Computed values

Calculations on Cl⁻ formation from gaseous SiCl2(OSiH3) by electron-induced ion-pair dissociation, leaving SiCl(OSiH3)⁺ with PBE0-D3(BJ)//ωB97X-D3(BJ) (remark: not checked against measurements) yield a 0 K thermochemical limit for the reaction of 8.35 eV.

Calculations on the gas-phase dissociative ionization e⁻ + Ir(acac)(chd) → Ir(chd) + acac⁺ (rearranged) + 2 e⁻ (acac: acetylacetonato, chd: 1,3-cyclohexadiene) with B2GP-PLYP-D3(BJ)//ωB97X-D3(BJ) (remark: not checked against measurements) yield a 0 K thermochemical limit for the reaction of 13.72 eV.

Calculations on the gas-phase dissociative ionization e⁻ + SiHEt → SiEt⁺ + H + 2 e⁻ with ωB97M-V//ωB97X-D3(BJ) (remark: not checked against measurements) yield a 0 K thermochemical limit for the reaction of 9.83 eV.

Calculations on the gas-phase dissociative electron attachment e⁻ + AlMe(NEtMe) → AlMe + NEtMe⁻ with CCSD(T)//ωB97X-D3(BJ) (remark: not checked against measurements) yield a 0 K thermochemical limit for the reaction of 1.75 eV.

Calculations on dissociative electron attachment to gas-phase SbHBr yielding H⁻ and SbBr with ωB97M-V//ωB97X-D3(BJ) (remark: not checked against measurements) yield a 0 K thermochemical limit for the reaction of 1.75 eV.

With PBE0-D3(BJ)//ωB97X-D3(BJ), we obtain for the gas-phase dissociative ionization e⁻ + SiMe2(NH2) → SiMe(NH2)⁺ + CH3 + 2 e⁻ (remark: not checked against measurements) a 0 K thermochemical limit for the reaction of 9.96 eV.

Calculations on the process ScBr(g) + e⁻ → Sc(g) + Br⁺(g) + 2e⁻ with CCSD(T)//ωB97X-D3(BJ) (remark: not checked against measurements; includes a large, rough spin-orbit shift; a ground state's spin is unsure) yield a 0 K thermochemical limit for the reaction of 15.37 eV.

With ωB97M-V//ωB97X-D3(BJ), we obtain for the gas-phase dissociative ionization e⁻ + BMe2(iPr) → BMe(iPr)⁺ + CH3 + 2 e⁻ (remark: not checked against measurements) a 0 K thermochemical limit for the reaction of 10.20 eV.

With ωB97M-V//ωB97X-D3(BJ), we obtain for dissociative electron capture by gaseous MoBr2(CO)4 to give MoBr(CO)4⁻ and atomic bromine (remark: not checked against measurements; far from the other functionals) a 0 K thermochemical limit for the reaction of -0.65 eV.

Calculations on dissociative electron capture by gaseous TaO2I to give TaOI⁻ and atomic oxygen with ωB97M-V//ωB97X-D3(BJ) (remark: not checked against measurements) yield a 0 K thermochemical limit for the reaction of 4.94 eV.

Calculations on the gas-phase dipolar dissociation e⁻ + HI → I⁺ + H⁻ + e⁻ with r2SCAN-D4//ωB97X-D3(BJ) (remark: not checked against measurements) yield a 0 K thermochemical limit for the reaction of 12.68 eV.

Calculations on the gas-phase dissociative ionization e⁻ + SeH(OiPr) → SeH + OiPr⁺ (rearranged) + 2 e⁻ with r2SCAN-D4//ωB97X-D3(BJ) (remark: not checked against measurements) yield a 0 K thermochemical limit for the reaction of 7.73 eV.

With r2SCAN-D4//ωB97X-D3(BJ), we obtain for the process TeF(g) + e⁻ → Te(g) + F⁺(g) + 2e⁻ (remark: not checked against measurements) a 0 K thermochemical limit for the reaction of 21.05 eV.

With CCSD(T)//ωB97X-D3(BJ), we obtain for the appearance of H⁺ from gaseous CH2SH under electron impact (co-products: HSCH + 2 e⁻) (parent molecule: sulfanylmethyl radical) (remark: not checked against measurements) a 0 K thermochemical limit for the reaction of 17.30 eV.

Calculations on Cl⁻ formation from gaseous TaF3Cl by electron-induced ion-pair dissociation, leaving TaF3⁺ with CCSD(T)//ωB97X-D3(BJ) (remark: not checked against measurements) yield a 0 K thermochemical limit for the reaction of 8.76 eV.

With PBE0-D3(BJ)//ωB97X-D3(BJ), we obtain for the gas-phase dissociative electron attachment e⁻ + Si(iBu)F3 → SiF3⁻ + iBu (remark: not checked against measurements) a 0 K thermochemical limit for the reaction of 1.77 eV.